Calculated properties

Crystal & Symmetry & Method & net spin moment [μ_B/atom] \\
\hline
TlScSe₂ & R-3m, no. 166 & HSE06+D3 & 0.00 \\